Computed values

With DFT (r2SCAN), we obtain for orthorhombic MnFeCo<sub>2</sub>Ni (space group Fmm2) (+1.2% biaxial strain in the (001) plane) a density of states within about 0.2 eV of the Fermi level of 0.800 states/eV per atom, a spin polarisation near the Fermi level of -46.31 % and a largest spin moment on one atom of 2.901 μB.
Calculations on rhombohedral Ga<sub>2</sub>Al<sub>3</sub>N<sub>3</sub>P<sub>2</sub> (space group R3m) with vdW-DF-cx yield a density of states within about 0.2 eV of the Fermi level of 0.082 states/eV per atom.
With hybrid DFT (HSE06), we obtain for ZrPd2Ga (space group P63/mmc) a density of states within about 0.2 eV of the Fermi level of 0.480 states/eV per atom.
Experiment gives Au2Mn (I4/mmm) an ordered moment of 3 μB (CaC2 type, for Mn). With hybrid DFT (HSE06), we obtain for tetragonal Au<sub>2</sub>Mn (space group I4/mmm) a density of states within about 0.2 eV of the Fermi level of 0.298 states/eV per atom, a spin polarisation near the Fermi level of -21.38 % and a largest spin moment on one atom of 4.404 μB.